DFT results

PBEsol predicts that Sb in place of Si at the Σ3 (112)[1-10] symmetric tilt boundary of CaF2-structure CoSi2 (areal solute density 1/1.04 nm⁻²) (remark: not checked against measurements) has a segregation energy from a substitutional site in bulk CoSi2 (negative if bound) (most stable site) of -0.73 eV.